Simulation summary

Q: What does r²SCAN+U give for 12R-Ba4CeMn3O12?
A: The rms displacement at 298 K (Ba, c) is 0.102 Å, the rms displacement at 298 K (Ba, perpendicular to c) is 0.084 Å, the rms displacement at 298 K (Ce, c) is 0.058 Å, the rms displacement at 298 K (Ce, perpendicular to c) is 0.061 Å, the rms displacement at 298 K (Mn, c) is 0.061 Å and the rms displacement at 298 K (Mn, perpendicular to c) is 0.063 Å.

Q: What does r²SCAN give for CrLaS3 (No. 62)?
A: The rms displacement at 298 K (La, a) is 0.086 Å, the rms displacement at 298 K (La, b) is 0.067 Å, the rms displacement at 298 K (La, c) is 0.083 Å, the rms displacement at 298 K (Cr, a) is 0.076 Å, the rms displacement at 298 K (Cr, b) is 0.074 Å and the rms displacement at 298 K (Cr, c) is 0.072 Å.